First-principles data

| Crystal | Case | Method | Remark | Result |
|---|---|---|---|---|
| gaseous CoCp(C2H4)2 | - | PBE0-D3(BJ) | - | magnitude of the dipole moment 0.65 D; E$_{HOMO}$ -5.78 eV; computed ΔE$_{HOMO}$-LUMO 5.23 eV; ZPE 510.9 kJ/mol; absolute entropy at 298 K (standard state) 411 J/(mol K); harmonic frequency of the strongest IR band 3143 cm-1 |
| gaseous SiCpF | name: (cyclopentadienyl)fluorosilicon | ωB97M-V without VV10//ωB97X-D3(BJ) | - | net dipole moment 1.35 D |
| gaseous Ru(CO)3(NMe3) | name: tricarbonyl(trimethylamine)ruthenium | ωB97M-V without VV10//ωB97X-D3(BJ) | - | net dipole moment 6.20 D |
| gaseous SiI3OCH3 | - | PBE0-D3(BJ) | - | molecular dipole 1.50 D; E$_{HOMO}$ -7.56 eV; computed E$_{LUMO}$ − E$_{HOMO}$ 5.60 eV; zero-point energy 121.0 kJ/mol; standard molar entropy S°_m(298 K) 437 J/(mol K) |
| pair of neutral H and Ir atoms in vacuum | lowest electronic state found, positive if the Ir end is positive | scalar-relativistic r2SCAN | - | μ(R = 0.07 Å) -0.03 D; μ(R = 0.1 Å) -0.03 D; μ(R = 0.125 Å) -0.03 D; μ(R = 0.15 Å) -0.03 D; μ(R = 0.2 Å) -0.01 D; μ(R = 0.25 Å) 0.02 D |
| gaseous FeH2(CO) | name: carbonyldihydridoiron | ωB97M-V without VV10//ωB97X-D3(BJ) | a ground state's spin is unsure | net dipole moment 3.23 D |
| gaseous InMeF | name: fluoro(methyl)indium | ωB97M-V without VV10//ωB97X-D3(BJ) | - | net dipole moment 3.47 D |
| gaseous Nb(tBu)F4 | - | PBE0-D3(BJ) | - | magnitude of the dipole moment 2.80 D; E$_{HOMO}$ -7.97 eV; computed ΔE$_{HOMO}$-LUMO 5.22 eV; ZPE 340.5 kJ/mol; absolute entropy at 298 K (standard state) 468 J/(mol K); harmonic frequency of the strongest IR band 677 cm-1 |
| gaseous SiF3(NMe2) | - | PBE0-D3(BJ) | - | magnitude of the dipole moment 2.89 D; E$_{HOMO}$ -7.30 eV; computed ΔE$_{HOMO}$-LUMO 6.99 eV; ZPE 243.2 kJ/mol; absolute entropy at 298 K (standard state) 379 J/(mol K); harmonic frequency of the strongest IR band 953 cm-1 |
| an isolated pair of neutral Cr and Ge atoms | lowest electronic state found, positive if the Ge end is positive | scalar-relativistic r2SCAN | - | μ(R = 0.6 Å) -4.93 D; μ(R = 0.7 Å) -5.45 D; μ(R = 0.8 Å) -5.35 D; μ(R = 0.9 Å) -4.58 D; μ(R = 1 Å) -3.79 D; μ(R = 1.1 Å) -1.10 D |
| gaseous ZnEt(NHtBu) | name: (tert-butylamido)(ethyl)zinc | ωB97M-V without VV10//ωB97X-D3(BJ) | - | net dipole moment 0.14 D |